DFT results

[HSE] CaF4K2 in I4/mmm, tetragonal: theoretical minimum direct band gap = 8.07 eV
[HSE] AgGaHg2Se4 in I-4, tetragonal: theoretical minimum direct band gap = 0.48 eV, theoretical energy gap including spin-orbit interaction = 0.38 eV, crystal density = 6.82 g cm⁻³, energy relative to competing phases = 9 meV atom⁻¹
[HSE] Ba2H2O2Zn in I4/mmm, tetragonal: theoretical minimum direct band gap = 3.48 eV, theoretical energy gap including spin-orbit interaction = 2.63 eV, crystal density = 5.29 g cm⁻³, energy relative to competing phases = 100 meV atom⁻¹
[r2SCAN+rVV10] KAlTe2 in R3: theoretical minimum direct band gap = 2.63 eV